Calculated properties

[MACE-MPA-0 (machine-learned potential)] tetragonal Al2 Co3 Ge1 [P4/mmm]: compression modulus = 194 GPa
[PBEsol] tetragonal Au1 In1 Sn1 [P42/mmc]: compression modulus = 74 GPa
[PET-MAD-S 1.6 (machine-learned potential)] Ti3RuAl2N2 [P3m1]: compression modulus = 143 GPa
[PET-OMAD-S (machine-learned potential)] orthorhombic Al2 In1 Sb3 [Imm2]: compression modulus = 45 GPa
[PBEsol] rhombohedral Mg2 Zr3 [R-3m]: compression modulus = 78 GPa
[Stillinger-Weber (force field)] rhombohedral Cd4 Se7 Zn3 [R3m]: compression modulus = 59 GPa
[MACE-MPA-0 (machine-learned potential)] Ti3V3C2N4 [P3m1]: compression modulus = 278 GPa
[SevenNet-0 (machine-learned potential)] trigonal La1 Mn2 O6 [P-31m]: compression modulus = 120 GPa
[PET-OMAD-S (machine-learned potential)] Ga4AlAs5 [I-4m2]: compression modulus = 64 GPa
[PBEsol] rhombohedral N1 Sc2 [R-3m]: compression modulus = 106 GPa
[MACE-MPA-0 (machine-learned potential)] tetragonal Co1 In4 [I4/mmm]: compression modulus = 55 GPa
[PET-OMAD-S (machine-learned potential)] rhombohedral As7 Ga3 In4 [R3m]: compression modulus = 56 GPa
[optB88-vdW] trigonal Al1 As1 Se1 Sn1 [P3m1]: compression modulus = 30 GPa
[PBEsol] orthorhombic Mo1 Pt1 Ta1 Zn1 [Pmmm]: compression modulus = 228 GPa
[SevenNet-0 (machine-learned potential)] orthorhombic Au3 Cu3 Hf3 Ti1 Zr2 [Cmm2]: compression modulus = 127 GPa
[MACE-MPA-0 (machine-learned potential)] Ta2RuNiSn2 [I-42d]: compression modulus = 184 GPa
[PET-OMat-S (machine-learned potential)] rhombohedral Al2 As2 In3 N3 [R3m]: compression modulus = 83 GPa
[PBEsol] BeHgSi2P4 [I-4]: compression modulus = 91 GPa
[PET-MAD-S 1.6 (machine-learned potential)] rhombohedral Sb1 Te1 Y2 [R3m]: compression modulus = 58 GPa
[PBEsol] triclinic Al4 S5 Te1 [P1]: compression modulus = 37 GPa
[PET-OMAD-S (machine-learned potential)] trigonal S1 Se2 Sr3 [P-3m1]: compression modulus = 48 GPa
[SevenNet-0 (machine-learned potential)] orthorhombic As2 La3 S1 [Immm]: compression modulus = 68 GPa
[PET-OMAD-S (machine-learned potential)] orthorhombic Ge1 Mg2 [Pnma]: compression modulus = 51 GPa; vs lab value: Ge1 Mg2 (Fm-3m): bulk modulus = 54.6 GPa (Voigt average from measured stiffnesses)
[PBEsol] monoclinic Hg2 Se3 Te1 Zn2 [Pm]: compression modulus = 53 GPa
[PBEsol] hexagonal As1 Be1 Na1 [P-6m2]: compression modulus = 47 GPa
[PET-OMAD-S (machine-learned potential)] orthorhombic Mo7 Ti1 [Cmmm]: compression modulus = 238 GPa
[PET-MAD-S 1.6 (machine-learned potential)] TaZr2Si3C6 [P3m1]: compression modulus = 179 GPa
[PET-OMat-S+D3(BJ) (machine-learned potential)] Sb4Se4BrCl3 [P3m1]: compression modulus = 21 GPa
[PET-OMat-S (machine-learned potential)] tetragonal Hg2 Mg1 Se4 Zn1 [P-42m]: compression modulus = 45 GPa
[PBEsol] cubic Ba1 Hg1 Rb1 Sb1 [F-43m]: compression modulus = 25 GPa
[HISS] orthorhombic Ni1 Ta1 W1 [Ima2]: compression modulus = 290 GPa
[PBEsol] trigonal Al1 Ga5 N3 P3 [P3m1]: compression modulus = 111 GPa